First-principles data

formula & case & functional & remark & ¹⁷O C_Q [MHz] \\
\hline
amorphous InGaZnO$_{4}$ quenched at 3 K/ps & O atom (bonded to 1 In, 1 Ga and 1 Zn at 1.80 to 2.06 Å), no defects, quench #2 & LAK on r²SCAN geometries & such values missed their lab check; a learned potential made the glass & 3.70 \\